Computed values

crystal & case & theory & remark & result \\
\hline
CHCC adsorbed on Mo(111) & - & rev-vdW-DF2 & this method missed its lab check & E_f (vs. CH4(g), H2(g)) 2.62 eV \\
water interstitial (H2O or 2 OH) in a-InGaZnO4 (low density, 4.75 g cm⁻³) & mean over sites beside voids, Fermi level at the conduction band minimum, against water vapour & hybrid DFT (HSE06) & a learned potential made the glass; not checked against measurements, and a related check on crystals missed; without dispersion & formation energy (charge 0, as two hydroxyls) -1.46 eV; formation energy (charge 0, as a whole molecule) -1.00 eV \\
Ru(10-15) with adsorbed cyclo-C(CH2CH2)CHCHCHCHCH & - & rev-vdW-DF2 & this method missed its lab check & E_f (vs. CH4(g), H2(g)) 5.09 eV \\
SiCl on Rh(111) & - & r2SCAN+rVV10//rev-vdW-DF2 & the same calculation in rev-vdW-DF2 missed its lab check; the slab's lower magnetic state isn't used & formation energy E_f with respect to gaseous SiH4, HCl and H2 -3.07 eV \\
an O vacancy holding two H in amorphous In-Zn oxide (In:Zn = 1:3) & mean over sites, Fermi level at the conduction band minimum, against ½O2 and ½H2 & HISS & a learned potential made the glass; not checked against measurements & formation energy of the defect in the +2 charge state 3.00 eV; formation energy of the defect in the 0 charge state 3.94 eV \\
hydrogen adatom on hydrogen-precovered iridium (211) (5.5 × 10¹⁴ preadsorbed atoms/cm²) & in-plane cell area 1.82 nm² & r2SCAN+rVV10//rev-vdW-DF2 & the same calculation in rev-vdW-DF2 missed its lab check on clean surfaces & formation energy E_f with respect to gaseous H2 -0.58 eV \\
Al(C2H5)(acac) adsorbed on Al/Rh-terminated RhAl(110) & acac: acetylacetonate & r2SCAN+rVV10//rev-vdW-DF2 & the same calculation in rev-vdW-DF2 missed its lab check & ΔEf [Al(s), CH4(g), H2O(g), H2(g) reference] 3.41 eV \\
O-vacancy defect near the interface of an amorphous SiO2 film on amorphous InGaZnO4 (model #2) & layer: amorphous SiO2, distance from interface 1: 1.7 Å, bonded atoms: 2 Si, Fermi level: VBM of a-InGaZnO4, reference: O2 molecules & HISS & one site in one model; a nearby site is lower; a lower state of another sort isn't counted; includes a wider rearrangement of the stack; not converged with the cell's size; not checked against measurements & formation energy, charge state +1 3.62 eV \\
N on O's site in amorphous In-Ga oxide (In:Ga = 1:1) & at an O site originally bonded to Ga at 1.83 Å, In at 2.09 Å, In at 2.10 Å, Fermi level at the conduction band minimum, against ½N2 and ½O2 & HISS & a learned potential made the glass; not checked against measurements, and a related check on crystals missed; one site in one model & formation energy of the defect in the -1 charge state 4.07 eV \\
atomic Ni adsorbed on Al/Ni-terminated NiAl(110) precovered with 6.4 Al(CH3) per nm² & in-plane cell area 0.94 nm² & optB88-vdW//rev-vdW-DF2 & the same calculation in rev-vdW-DF2 missed its lab check on clean surfaces & formation energy relative to the Ni bulk phase -0.54 eV; adsorption energy relative to that on the clean surface (positive = destabilized) -1.46 eV \\
CH2CN adsorbed on CoSi(100) exposing both Co and Si atoms & - & r2SCAN+rVV10//rev-vdW-DF2 & the same calculation in rev-vdW-DF2 missed its lab check; the slab's lower magnetic state isn't used & formation energy E_f with respect to gaseous CH4, NH3 and H2 3.19 eV \\